Computed values

crystal; system; functional; remark; Hirshfeld charge of the As atom (in the second atomic layer) [e]; Hirshfeld charge of the As atom (in the fourth atomic layer) [e]
2×2 Al-adatom reconstruction of clean AlN(0001); neutral As atom on N's site, 1.00 nm² cell; r²SCAN+rVV10; includes a rearrangement of the surface; -0.17; -0.16